{"formula": "amorphous HfO2 on monolayer WSe2", "case": "Se atom (bonded to 3 W at 2.49 to 2.50 Å; 3.5 Å from the defect's centre; 1.4 Å into the monolayer WSe2 from the other interface) at a Se vacancy (charge 0; 1.6 Å into the monolayer WSe2 from the interface) in a stack", "xc": "r2SCAN ΔSCF on HSE06+D3(BJ) geometries", "remark": "atoms' shifts narrowly missed their lab check; one small model of the interface", "core-level Se 3d binding-energy shift (relative to the mean line inside the monolayer WSe2 without the defect) [eV]": -0.14}
{"formula": "zinc-blende InP", "sg": "F-43m", "case": "Be on In's site next to Se on P's site, charge 0, atom: Se with 1 Be at 2.47 Å and 3 In at 2.71 Å, part of the defect", "xc": "PBEsol ΔSCF on r2SCAN geometries", "remark": "such values missed their lab check, which had only other elements; one k-point can split like atoms by about 0.3 eV", "core-level Se 3d binding-energy shift (relative to Se on P's site at charge +1) [eV]": -0.29}